First-principles data

1. (1 1 0)-oriented C15 HfNi2 surface (#227), half a layer of Ni termination above HfNi: r2SCAN outward relaxation of surface Ni atoms relative to the slab center -0.24 Å
2. In2SnSe4 (C2/m), (100) surface, ending in half a plane of Sn over Se: r2SCAN+rVV10 outward relaxation of surface Sn atoms relative to the slab center -0.29 Å